SnSi7C2 (Cm), V_C⁰ (next to 2 Si), supercell size: 30 atoms, reference: pure elements; rMS-RPBEl (remark: doubtful: it includes the strain energy of another functional's geometry); formation energy E_f 1.29 eV
Ti9ZnIn2 (P4/mmm), V_Ti⁰ (site 4 of 4), supercell size: 24 atoms, reference: pure elements; DFT (PBEsol); formation energy E_f 2.14 eV
YHf2N3 (Immm), Hf_Y⁰, supercell size: 30 atoms, reference: pure elements; HSE06 hybrid DFT (remark: doubtful: it includes the strain energy of another functional's geometry); formation energy E_f 0.36 eV
TaNbMoP3 (Cm), neutral P vacancy (next to 3 Mo, 2 Nb and 1 Ta), 36-atom cell, from the pure elements; r2SCAN meta-GGA; formation energy E_f 3.85 eV
Na2InBiI6 (R3), V_Na⁰ (site 2 of 2), supercell size: 40 atoms, reference: pure elements; optB88-vdW (remark: doubtful: it includes the strain energy of another functional's geometry); formation energy E_f 2.92 eV
Ca2MgAu (P4/mmm), neutral Mg vacancy, 32-atom cell, from the pure elements; DFT (PBEsol); formation energy E_f 0.67 eV
AsOF (P2_1), H_i⁰, supercell size: 36 atoms, reference: pure elements; DFT-LDA (remark: doubtful: it includes the strain energy of another functional's geometry); formation energy E_f 0.94 eV
YPt3P (Pm), V_Pt⁰ (9-fold site), supercell size: 30 atoms, reference: pure elements; r2SCAN+SOC (remark: doubtful: it includes the strain energy of another functional's geometry); formation energy E_f 1.75 eV